TlO3Cl (R3m, No. 160) by DD-RSH-CAM → computed E_gap 7.09 eV
CdHgIn2F10 (P-1), on the lattice of ZnHgIn2F10 by DD-r2SCANH → computed minimum direct energy gap 6.943 eV
NbSe3S8 (C2, No. 5) by HSE06+D3(BJ) → computed E_gap 0.00 eV
MgScCu (I4mm, No. 107) by DFT-LDA → electronic DOS in a window of about ±0.2 eV centered on the Fermi energy 0.805 states/eV per atom, average band velocity magnitude at E_F 4.175 10⁵ m/s
CsHSe (P-1, No. 2) by r2SCAN meta-GGA → average ε_∞ 2.847, orientationally averaged refractive index in the long-wavelength limit 1.687
zinc-blende ZnSe (F-43m), +3.6% shear strain between [110] and [001] by r2SCAN meta-GGA → computed E_gap 1.75 eV [expt.: unstrained ZnSe (F-43m): band gap 2.71 eV (direct)]
W3MoS3Se5 (P3m1), at 3 GPa by r2SCAN+D3(BJ) → atomic volume 18.5 Å³ per atom
SbGaTe3 (P21/m) by r2SCAN+D3(BJ) → ⟨d_NN⟩ (Sb site, 5-fold coordination) 3.038 Å
AgSbSn (I4mm, No. 107) by HSE06 hybrid DFT (remark: doubtful: it relaxed to a cell whose proportions differ from the given one's by over 8%; without LO-TO splitting) → highest Γ-point phonon frequency 107 cm-1
wurtzite BP, -2.4% uniaxial strain parallel to [0001] by GW (G₀W₀@r2SCAN) → computed E_gap 1.81 eV [expt.: unstrained BP (adamantine, F-43m): band gap 2.0 eV (300 K)]
Hg6ZnS2Se5 (R3m, No. 160), shear strain of +3.38% between the [0001] and [1-100] directions by PET-MAD-S 1.6 (machine-learned potential) (remark: without LO-TO splitting) → highest Γ-point phonon frequency 254 cm-1
CdZnS2 (Pmn21) by HSE06 hybrid DFT → computed E_gap 2.54 eV
GeO (P213, No. 198) by r2SCAN meta-GGA → atomic volume 14.4 Å³ per atom
In3AlN3Sb (P3m1, No. 156) by HSE06 hybrid DFT → min. optical phonon freq. at Γ (imag. as negative) 44.24 cm-1
Na2ZnSnSe3S (Cm, No. 8) by DFT (PBEsol) (remark: doubtful) → static k value 8.3
RbTaF6 (Fm-3m), +2% uniaxial strain along [001], other dimensions held by optB88-vdW → computed minimum direct energy gap 6.623 eV